{"compound": "Co2HfSi2", "space_group": "I4/mmm", "system": "-1% biaxial strain in the (110) plane", "method": "HSE06", "electronic density of states near the Fermi level (within about 0.2 eV) [states/eV per atom]": 0.283, "total energy per atom referenced to zero strain [meV/atom]": 3.863, "mean in-plane stress σ_∥ (positive = tensile) [GPa]": -4.827}
{"compound": "ZnNi2Pt", "space_group": "I-4m2, No. 119", "method": "PBEsol", "electronic density of states near the Fermi level (within about 0.2 eV) [states/eV per atom]": 1.151, "mean Fermi velocity ⟨v_F⟩ [10⁵ m/s]": 2.216, "spin polarisation near the Fermi level [%]": -54.86, "G_VRH [GPa]": 70.15, "Hill-averaged Young's modulus [GPa]": 189.4, "elastic stiffness coefficient c11 [GPa]": 260.3}
{"compound": "Al6NbTi", "space_group": "C2/m, No. 12", "method": "HSE06", "electronic density of states near the Fermi level (within about 0.2 eV) [states/eV per atom]": 0.265}
{"compound": "YbHgSn", "space_group": "P63mc", "system": "-2% biaxial strain in the (0001) plane", "method": "HSE06", "remark": "doubtful", "electronic density of states near the Fermi level (within about 0.2 eV) [states/eV per atom]": 0.108}
{"compound": "η-Sn4Au", "space_group": "Ccce, No. 68", "system": "-0.8% uniaxial strain along [001]", "method": "LDA (VWN)", "electronic density of states near the Fermi level (within about 0.2 eV) [states/eV per atom]": 0.457}
{"compound": "Pb4Fe2RuIrSr2", "space_group": "C222, No. 21", "method": "PBEsol", "electronic density of states near the Fermi level (within about 0.2 eV) [states/eV per atom]": 0.921, "spin polarisation near the Fermi level [%]": -45.22, "largest local magnetic moment (spin contribution) [μB]": 2.527}
{"compound": "PtAl3Mo4", "space_group": "Fmm2, No. 42", "method": "r2SCAN", "electronic density of states near the Fermi level (within about 0.2 eV) [states/eV per atom]": 0.506}
{"compound": "PtTiSi", "space_group": "P63mc, No. 186", "system": "on the lattice of TiCoSi", "method": "LAK", "electronic density of states near the Fermi level (within about 0.2 eV) [states/eV per atom]": 0.303}